At the r²SCAN on r²SCAN+rVV10 geometries level, an F atom (bonded to Cl, and to Hf of the surface) of intact adsorbed ClF3 on fluorinated monoclinic HfO₂(001) with 7.6 × 10¹⁴ bridging F atoms/cm² (coverage 0.95 per nm²) (remark: one of several forms of this termination; the surface is metastable, as it has a lower form; at best metastable, as a reacted form is lower; less sure, as electrons probably drifted into a level that the hole pulls down) shows a Bader charge on core-ionised F, counting the hole's positive charge of 0.03 e and an adsorbate's uptake of Bader electrons in response to core ionisation (overstates the charge transfer) of 0.23.
At the r²SCAN+rVV10 level, the band of the rock of CH3 bonded to N (the 2nd highest in wavenumber of 3 such; one mode per cell) at the reacting site after the step SiMe3* → SiMe2* + Me* (earlier: SiMe3(NMe2) dissociates at its bond to NMe2) on Ru(0001) (clean) (1.0 nm² cell) (remark: not checked against measurements; the product may have lower forms) shows an out-of-plane IR intensity per cell of 0.0 km/mol.
According to r²SCAN ΔSCF on r²SCAN+rVV10 geometries, a C atom (bonded to H and 2 C) of intact adsorbed hexafluoroacetylacetone (enol) on amorphous Al2O3 with 7.2 F per nm² (coverage 0.90 per nm²) (remark: its lab check passed, but had no case like this; one small patch, and a learned potential made the glass; the surface is metastable, as it has a lower form; less sure, as electrons probably drifted into a level that the hole pulls down) has a binding energy E_b of the carbon 1s level with respect to the vacuum level of the surface without adsorbates (calibrated to one measured line) of 291.91 eV.
According to r2SCAN meta-GGA, MgZnO2 (Pmc21) with Al on 12.5% of the Mg sites (2.6×10²¹ cm⁻³) (ordered alloy, periodic array of neutral dopants, at the undoped r2SCAN lattice, no spin-orbit coupling) (remark: not checked against measurements) has a Fermi level referenced to the CBM in the charged, jellium-compensated undoped cell with as many conduction electrons of 1.576 eV.
According to HSE06 on r²SCAN geometries, an excess Mo atom in non-crystalline Al₂SiO₅ (charge 0, mean over cells) (remark: not checked against measurements; a learned potential made the glass; an electronic state is unsure; may be too low, as a lower state was found; a lower path may be missing) has an energy barrier to migrate 10 Å from the most stable site of 2.19 eV.
According to RPBE//r²SCAN+rVV10, the etch step *OH + *OH → *O + H2O(g) (H2O forming from OH and a neighbouring OH; once the site has reacted with 2 HF) on RuO₂ (110) surface, no adsorbates (1.18 nm² cell) (remark: not checked against measurements; its electronic state is in doubt; other bonds change too; r2SCAN+rVV10's magnetism here may be an artefact; the initial surface may have a lower form) has a reaction energy including product desorption of 2.00 eV, a reaction energy to separated products at the most favourable site found of 1.17 eV and a reaction energy with the products still adsorbed of 0.69 eV.
According to ωB97M-V//ωB97X-D3(BJ), the gas-phase dissociation W(C2Me2)(CO)5⁺ → W(CO)5⁺ + MeC≡CMe (C2Me2: 2-butyne) (remark: not checked against measurements; far from the other functionals) has a ΔE_diss(0 K) of 2.41 eV.
At the DD-r²SCAN level, a defect pair of substitutional F on the O site and substitutional N on the O site in C-type Sc₂O₃ (in its lowest form at each charge) (remark: not checked against measurements) shows a V_rel (q = +1, E_F = VBM) of 3.5 Å³ and a relaxation volume ΔV_rel of the +1 charge state, Fermi energy at the conduction band edge of 4.8 Å³.
According to r2SCAN meta-GGA, amorphous In-Ga-Sn-Zn oxide (In:Ga:Sn:Zn = 2:1:1:2) (remark: a learned potential made the glass; this method missed its lab check) has a density of 6.36 g/cm³.
At the r²SCAN+rVV10 on rescaled r²SCAN geometries level, one Cl atom captured by the V monovacancy in V₂AlC (space group P6₃/mmc, No. 194) (remark: not checked against measurements) shows a base-10 logarithm of the number of vacancies per host atom needed to bind half of the chlorine atoms at 100 °C of -50.2, a base-10 logarithm of the number of vacancies per host atom needed to bind half of the chlorine atoms at 400 °C of -28.4 and a base-10 logarithm of the number of vacancies per host atom needed to bind half of the chlorine atoms at 800 °C of -18.3.
At the r²SCAN with HSE06 band edges level, substitutional Ta on the La site in rhombohedral LaAlO₃ (space group R-3c, No. 167) (remark: spin-orbit coupling matters here, and is left out; less sure for a partly filled d or f shell; r2SCAN misplaces the host's 4f levels; the host's gap may be too narrow) shows a charge-state transition level (+2/+1) referenced to the VBM of 3.44 eV, a charge-state transition level (+2/+1) under the CBM of 1.88 eV, a charge-state transition level (+1/0) referenced to the VBM of 4.10 eV, a charge-state transition level (+1/0) under the CBM of 1.22 eV, a charge-state transition level (0/-1) referenced to the VBM of 5.09 eV and a charge-state transition level (0/-1) under the CBM of 0.22 eV.
According to r2SCAN meta-GGA, an O atom (bonded to 1 Ga and 3 Zn at 1.82 to 2.11 Å) in amorphous InGaZnO₄ generated with a cooling rate of 3 K/ps (defect-free, quenched sample 6) (remark: such values missed their lab check; a learned potential made the glass; the sign means little, as η is near 1) has a ¹⁷O C_Q of -2.42 MHz and an electric-field-gradient (EFG) asymmetry η of 0.95.
According to ωB97M-V//ωB97X-D3(BJ), the gas-phase dissociation Zr(vinyl)(NMe2)3⁺ (rearranged) → Zr(NMe2)3 + C2H3⁺ (remark: not checked against measurements) has a ΔE_diss(0 K) of 5.11 eV.
At the harmonic transition-state theory on RPBE//rev-vdW-DF2 level, the H-elimination step cyclo[CH₂CH₂CH₂CH₂CH₂CH₂]* → cyclo[CH₂CH₂CH₂CH₂CH₂CH]* + H* on a RuAl(110) slab with Al/Ru termination (remark: the reactant is unbound in this method, so this means little) shows a log10 of the forward rate coefficient in s⁻¹ at 200 °C of 4.1, a log10 of the forward rate coefficient in s⁻¹ at 300 °C of 5.6 and a log10 of the forward rate coefficient in s⁻¹ at 400 °C of 6.7.
At the LAK on r²SCAN geometries level, an O atom (bonded to 2 In and 1 Zn; 2.88 Å from the defect) at interstitial H (charge -1; as H on metal; nearest metals Zn at 1.6 Å, In at 1.9 Å, In at 2.3 Å, Zn at 3.0 Å and Zn at 3.5 Å) in amorphous In-Ga-Zn oxide (In:Ga:Zn = 3:1:1) (remark: such values missed their lab check; a learned potential made the glass; usually not the lowest form at this charge) shows a ¹⁷O C_Q of 3.79 MHz.
At the rev-vdW-DF2 level, HCOOH* → COOH* + H* on Cp-precovered Ir(111) (1.9 Cp/nm²) (1.61 nm² cell) (remark: this method missed its lab check on clean surfaces' barriers; the layer has a lower arrangement that the search missed; the clean surface's cell may differ in width) shows a ΔΔE_TS (covered − clean, each vs. gas phase) of -0.03 eV.
According to DD-PBE0 on HSE06 geometries, a defect pair of substitutional F on the O site and the H interstitial in zircon-type ZrSiO₄ (charge -1, spin 1/2, about C1 symmetry, nucleus: Si with 1 H at 1.46 Å, 3 O at 1.65 to 1.68 Å and 1 F at 1.96 Å, 3.63 Å from the atom with the most spin) has a spin-up minus spin-down electron count in the atom's Voronoi cell of 0.010 electrons.
According to r²SCAN+rVV10//rev-vdW-DF2, the reaction Ti(N(CH3)2)4* → Ti(CH3NCH2)(N(CH3)2)3* + H* on Si-terminated C54-TiSi2(111) precovered with 13.2 H per nm² (1.82 nm² cell) (remark: the same calculation in rev-vdW-DF2 missed its lab check on clean surfaces' barriers; the layer has a lower arrangement that the search missed; the surface itself rearranges; counts from the reactant's rearranged layer; the search may have missed a lower arrangement of the layer; may include a further rebuilding of the surface) has a ΔΔE_TS (covered − clean, each vs. gas phase) of 0.13 eV.
At the r²SCAN+rVV10 level, a single N₂ molecule interacting with a perfect freestanding hexagonal SiO₂ bilayer (at the transition state for passing through) shows an opening enlargement, mean lateral displacement of the nearest O atoms away from the guest of 0.06 Å and an opening enlargement, mean lateral displacement of the nearest Si atoms away from the guest of 0.02 Å.
At the HSE06 hybrid DFT level, a defect pair of substitutional N on the O site and substitutional Zr on the La site in A-type La₂O₃ (charge +3, spin 1/2, on the O site with 4 La at a mean 2.39 Å, about C1 symmetry, nucleus: Zr with 5 O at 2.08 to 2.17 Å and 1 N at 2.25 Å, part of the defect, 2.25 Å from the atom with the most spin) (remark: the isotropic part is numerically unsure by about 3 MHz; the isotropic part lacks core polarization) shows an a_iso(⁹¹Zr) of 4.20 MHz.
According to HSE06 ΔSCF on r²SCAN geometries, Ti on Si's site next to interstitial F in 4H-SiC (space group P63mc) (4H polytype, charge -1, on the Si site with 4 C at 1.89 to 1.90 Å, atom: Ti with 1 F at 1.92 Å and 4 C at 2.02 to 2.06 Å, part of the defect) (remark: such values missed their lab check, which had only other elements) has a Ti 2p binding energy minus that of titanium substituting for silicon in charge state 0 of -0.40 eV.
According to LDA on r²SCAN+rVV10 geometries, an unsupported 6-cation-layer ZrO₂ (100) slab cleaved from the antipolar Pbca phase (indexed on a 10.1 × 5.3 × 5.1 Å cell, with 3 H2O taken up on each face per 27 Å² cell) (remark: the same calculation in r2SCAN+rVV10 missed its lab check; the bare film is only metastable) has an adsorption energy per H₂O relative to the bare film (negative if favorable) of -1.641 eV.
At the LAK on r²SCAN geometries level, a Zn atom (bonded to 4 O; 3.60 Å from the defect) at an O vacancy holding one H (charge +1; as H on metal; the missing O was bonded to 1 In and 3 Zn; nearest metals Zn at 2.0 Å, Zn at 2.2 Å, In at 2.6 Å, Zn at 2.7 Å and Zn at 3.2 Å) in amorphous In-Zn-O with In:Zn = 1:5 (remark: such values missed their lab check; a learned potential made the glass) shows a C_Q(⁶⁷Zn) of 18.0 MHz.
At the r2SCAN meta-GGA level, Rh (space group Fm-3m) (in shear on (110) along [1-10], other stresses relaxed) (remark: run without spin, though a magnetic state lies lower at the highest stress; past the first instability in r2SCAN) shows a ΔV/V_0 at shear strain γ = 17.5% of 1.2 %, a ΔV/V_0 at shear strain γ = 21% of 1.7 %, a ΔV/V_0 at shear strain γ = 22.5% of 1.9 %, a ΔV/V_0 at shear strain γ = 24.5% of 2.2 % and a ΔV/V_0 at shear strain γ = 28% of 2.6 %.